Computed values

Calculations on an In atom (bonded to 4 O at 2.07 to 2.11 Å) in amorphous In-Zn oxide (In:Zn = 1:1) (defect-free, quenched sample 2) with DFT-r2SCAN (remark: such values missed their lab check, which had only other elements; a learned potential made the glass) yield a ¹¹⁵In quadrupole coupling C_Q (eQV_zz/h) of 235 MHz and an electric field gradient asymmetry parameter of 0.42.